First-principles data

With r²SCAN, we obtain for CaY₂Sc (space group R3m) a V_zz(Ca) of -3.38 ×10²¹ V/m², an EFG asymmetry (Ca) of 0.00, an absolute value of eQV_zz/h at the calcium nucleus of 3.34 MHz, a highest NQR transition frequency for Ca of 0.715 MHz, a V_zz(Sc) of 0.52 ×10²¹ V/m² and an EFG asymmetry (Sc) of 0.00.

With r2SCAN+U, we obtain for RbMn(NO2)3 (space group R3) a magnetic moment per atom of 0.00 μB per atom.

With r²SCAN, we obtain for MgRh₂Ga (space group P4/mmm) an average QTAIM charge of Mg of 1.59 e, an average QTAIM charge of Rh of -1.10 e and an average QTAIM charge of Ga of 0.61 e.

Calculations on MnVS₄ (space group C2/m) with r2SCAN+rVV10 yield a Mn 3d projected DOS at the Fermi level (states/eV per Mn atom) of 0.066, a V 3d projected DOS at the Fermi level (states/eV per V atom) of 0.71 and a S 3p projected DOS at the Fermi level (states/eV per S atom) of 0.16.

Calculations on CrPd₆Sb (space group P4/mmm) with r²SCAN yield an elastic constant C11 of 211 GPa, an elastic constant C12 of 142 GPa, an elastic constant C13 of 143 GPa, an elastic constant C33 of 210 GPa, an elastic constant C44 of 76.1 GPa and an elastic constant C66 of 65.3 GPa.

Calculations on Na₃U₃SnS₈ (space group R3̄m) with r²SCAN yield a calculated fundamental gap including spin–orbit effects of 0.00 eV.

Calculations on CaGaNbO₅ (space group C2/c) with r²SCAN yield an electron mass parallel to the c-axis of 0.60 mₑ, an electron effective mass perpendicular to the bc plane of 1.4 mₑ and an electron effective mass along [010] of 1.8 mₑ.

With r²SCAN, we obtain for the 119Sn Mössbauer spectrum of CeThSn6 (space group P4/mmm) a mean isomer shift δ with respect to CaSnO₃ or SnO₂ of 2.39 mm/s.

With r²SCAN, we obtain for CoRh2Ga8 (space group C2/m) an optical absorption per unit volume of a small spherical particle in water between 400 and 700 nm of 11 μm²/μm³ and an optical absorption per unit volume of a small spherical particle in water between 700 and 1350 nm of 6.0 μm²/μm³.

With r2SCAN+rVV10, we obtain for C₄H₇NO₅ (space group P2₁2₁2₁) a mean C Bader volume of 5.4 Å³, a mean H Bader volume of 3.0 Å³, a mean O Bader volume of 15.5 Å³ and a mean N Bader volume of 15.4 Å³.

Calculations on Ti₃WB₄ (space group Pm) with r²SCAN (remark: metallic, and in good metals electrons carry most of the heat) yield a B/G ratio of 1.19, a P-wave velocity V_P of 8.50 km s⁻¹, a transverse elastic wave velocity v_t of 5.35 km s⁻¹, a mean sound velocity v_m of 5.89 km s⁻¹, a Debye temperature of 804 K and a minimum lattice thermal conductivity of 2.2 W/(m K).

With HSE06, we obtain for YCdIO6 (space group P-31c) a calculated bandgap energy of 3.41 eV.

Calculations on Cs₃HoEr₂S₆ (space group C2/m) with r2SCAN+rVV10 yield a m*_DOS (electrons) of 1.1 mₑ, an effective density of states for electrons at T = 300 K of 3e+19 per cm³, an energy separation between the two lowest conduction bands of 0.61 eV, a hole eff. mass of 0.96 mₑ, a hole DOS mass m_dh of 1.9 mₑ and a 300 K effective density of valence-band states N_V of 6.4e+19 per cm³.

With r2SCAN+rVV10, we obtain for OsC₃O₃I₂ (space group C2/m) a shear elastic modulus of 6.0 GPa, a Young's modulus (Y) of 15.2 GPa, a transverse contraction ratio of 0.26, a ρ_calc of 4.55 g/cm3, a bulk modulus of elasticity of 10.6 GPa and a Ranganathan–Ostoja-Starzewski anisotropy index of 0.87.

With r²SCAN, we obtain for VCr₂B₆ (space group P6/mmm) a d ln M/d ln V of 1.90 and a bulk modulus of elasticity of 244 GPa.

With r²SCAN, we obtain for Lu₈Te (space group P6̄2m) a reflectivity at 450 nm of 54 %, a reflectivity at 550 nm of 52 %, a reflectivity at 633 nm of 53 % and a reflectivity at 650 nm of 52 %.

Calculations on Y6PdGe2 (space group P-62m) with r²SCAN yield an Y 4d projected DOS at the Fermi level (states/eV per Y atom) of 0.72, a Pd 4d projected DOS at the Fermi level (states/eV per Pd atom) of 0.17, a Ge 4s projected DOS at the Fermi level (states/eV per Ge atom) of 0.022 and a Ge 4p projected DOS at the Fermi level (states/eV per Ge atom) of 0.30.

With r²SCAN, we obtain for Ag₉Au₂Sb (space group P4/mmm) an optical absorption per unit volume of a small spherical particle in water between 400 and 700 nm of 27 μm²/μm³ and an optical absorption per unit volume of a small spherical particle in water between 700 and 1350 nm of 1.8 μm²/μm³.

With HSE06, we obtain for CuAsO2 (space group C2) a calculated bandgap energy of 3.29 eV.

Calculations on AgMnPdO₄ (space group Imma) with r2SCAN+U shifted to the HSE06 gap yield an index of refraction for a-polarized light (589 nm) of 3.73, a refractive index n_b at 589 nm of 3.63 and a refractive index for 589 nm light polarised parallel to the c-axis of 3.37.

With r²SCAN, we obtain for Sc₂ZrAgO (space group P4/mmm) a DOS(E_F) of 0.41 per eV per atom.

Calculations on TiNb₂Mo (space group Immm) with r²SCAN yield an incompressibility of 173 GPa.

Calculations on LiCaGaF₆ (space group P3̄1c) with r²SCAN yield a V_zz(F) of 8.23 ×10²¹ V/m² and an EFG asymmetry (F) of 0.36.

Calculations on BaPdAl (space group P2₁3) with r²SCAN yield an optical dielectric constant (real part, 633 nm) of -1.3 and an optical dielectric constant (imaginary part, 633 nm) of 20.